r²SCAN run on Ag6GaGe (space group P-6m2) finished: bulk modulus K = 96 GPa
r2SCAN+rVV10 run on Si5O(PO4)6 (space group R-3), (2-1-16) surface plane finished: E_vac − E_VBM = 8.18 eV